r²SCAN gives cleavage along the (010) plane of HfO₂ (Pca2₁, no. 29) (polar orthorhombic structure, axes b < c < a, cut between atomic planes 0.71 Å apart, with O outermost on both sides) (remark: on a k-mesh that may miss the band edges) a calculated band gap of the widely separated, unrelaxed cleaved halves of 3.20 eV.
r²SCAN gives CdTe (F4̄3m, no. 216) (one-dimensional strain normal to (100), laterally clamped) (remark: past the first instability in r2SCAN; on a coarse k-mesh that may miss the band edges) a band gap at the r2SCAN maximum stress of 0.00 eV.